| formula | symmetry | system | functional | remark | result |
|---|---|---|---|---|---|
| delta-yttrium dihydride | - | - | r2SCAN | - | (1/ρ)(dρ/dT) at room temperature 0.41 % per K; electrical resistivity at 77 K 2.1 uOhm cm; ρ_wire (8 nm, 300 K, best of three axes) 27 uOhm cm; current-weighted electron mean free path at room temperature 9.6 nm; Drude relaxation time at room temperature 14 fs; electronic heat conductivity λ_e at room temperature by the Wiedemann–Franz–Lorenz law 46 W/(m K) |
| BaTa2O3(PO4)2 | R-3m | electron carriers | r2SCAN+SOC | - | Seebeck coefficient at 900 K and a carrier concentration of 1e+18 cm⁻³ -717 uV/K; Seebeck coefficient at 900 K and a carrier concentration of 1e+19 cm⁻³ -520 uV/K; Seebeck coefficient at 900 K and a carrier concentration of 1e+20 cm⁻³ -329 uV/K; Seebeck coefficient at 900 K and a carrier concentration of 1e+21 cm⁻³ -177 uV/K |
| BaZnSbF | P4/nmm | electron carriers | r2SCAN+SOC | The undoped crystal's own electrons and holes change the coefficient by 10 μV/K or more up to 10²⁰ per cm³ at 300 K, up to 10²⁰ at 600 K and up to 10²⁰ at 900 K, and the second set's often at heavier doping and lower temperature too. Those values, of which some even have their sign reversed, hang on the gap, and on giving electrons and holes the same relaxation time. r2SCAN can close a real gap | Seebeck coefficient at room temperature and a carrier concentration of 1e+18 cm⁻³ -8 uV/K; Seebeck coefficient at room temperature and a carrier concentration of 1e+19 cm⁻³ -13 uV/K; Seebeck coefficient at room temperature and a carrier concentration of 1e+20 cm⁻³ -31 uV/K |
| GaAl7N8 | Cm | - | r2SCAN | - | average linear CTE at 1300 K 5.8 ppm/K |
| ordered MgTe0.5S0.5 | R3m | - | r2SCAN | - | NLO coefficient d_powder 3.76 pm/V; maximum SHG coefficient d for parallel pump and harmonic polarizations 5.15 pm/V; Miller δ 0.088 pm/V |
| NiSnO3 | R-3 | - | r2SCAN+U | - | nearest-neighbour Sn–O distance 2.03 angstrom; nearest-neighbour Ni–O distance 2.06 angstrom |
| InGa2As3 | Cc | holes | r2SCAN+SOC | The undoped crystal's own electrons and holes change the coefficient by 10 μV/K or more up to 10¹⁸ per cm³ at 900 K, and the second set's often at heavier doping and lower temperature too. Those values hang on the gap, and on giving electrons and holes the same relaxation time. r2SCAN usually makes a gap too narrow. HSE06 gives these bands a gap of 0.91 eV | Seebeck coefficient at 600 K and a carrier concentration of 1e+18 cm⁻³ 546 uV/K; Seebeck coefficient at 600 K and a carrier concentration of 1e+19 cm⁻³ 357 uV/K; Seebeck coefficient at 600 K and a carrier concentration of 1e+20 cm⁻³ 182 uV/K; Seebeck coefficient at 600 K and a carrier concentration of 1e+21 cm⁻³ 75 uV/K |
| PrPt3B | P4mm | hole carriers | r2SCAN+SOC | The undoped crystal's own electrons and holes change the coefficient by 10 μV/K or more up to 10²¹ per cm³ at 300 K, up to 10²¹ at 600 K and up to 10²¹ at 900 K, and the second set's often at heavier doping and lower temperature too. Those values, of which some even have their sign reversed, hang on the overlap, and on giving electrons and holes the same relaxation time. r2SCAN can close a real gap. In the DFT code and without spin-orbit coupling, HSE06 gives these bands no gap | (PF/τ)_max (600 K) 0.0066 ×10¹⁰ W/(m K² s); (PF/τ)_max (900 K) 0.12 ×10¹⁰ W/(m K² s) |